First-principles data

In2Al2PAs3 in Cm, (010) surface, 4.1 Å film | HSE06@PBE | calculated E_g^dir 2.648 eV